compound	symmetry	system	method	result
SnSi₅Ge₅C	Pm	+2% [100] uniaxial strain	DFT-PBEsol	longest Sn bond length in the first coordination shell 2.224 Å; mean transverse strain ε_trans -0.500 %
PbSnBr₂I₂	Pm	biaxially strained by +2.4% in the (001) plane	rev-vdW-DF2	longest Sn bond length in the first coordination shell 3.324 Å; ε_zz (z normal to the (001) plane) -2.686 %
Pb₄SnTe₅	C2/m	biaxially strained by +0.5% in the (100) plane	DFT-PBEsol	longest Sn bond length in the first coordination shell 3.165 Å; ε_zz (z normal to the (100) plane) -0.445 %
Cu₆AlSn	Pmm2	-	DFT-PBEsol	longest Sn bond length in the first coordination shell 2.689 Å